Calculated properties

Formula  Symmetry  Case  Method  Result
sulvanite-type Cu3TaSe4  -  -  r2SCAN  density 6.27 g cm⁻³; energy above the convex hull of competing phases -90 meV per atom; cohesive energy Ec 4.32 eV per atom
CdAs2  I4122  -  r2SCAN+D4  net magnetization 0.0 μB/atom
Na7Ti13O26  P-1  -  r2SCAN  density 3.62 g cm⁻³; energy above the convex hull of competing phases 41 meV per atom; cohesive energy Ec 6.05 eV per atom
SbTe2  P-3m1  (20-21) surface  r2SCAN+rVV10  E_vac − EF 4.8 eV
YPb2(131) surface  Cmcm  -  r2SCAN  E_vac − EF 3.8 eV
MgMnGe2O6  R3  -  r2SCAN+U  net magnetization 0.0 μB/atom
monoclinic Cu2SiS3  Cc  -  strained cells' levels (r2SCAN, without spin-orbit coupling)  deformation potential Ξ of the conduction band 7.2 eV
pyroxene-type BiGaO3  -  -  PBEsol, with the gap widened to HSE06's  ion-clamped dielectric constant (Eg increased to the HSE06 value) 4.7; static dielectric constant with the band gap corrected to the HSE06 value 23.9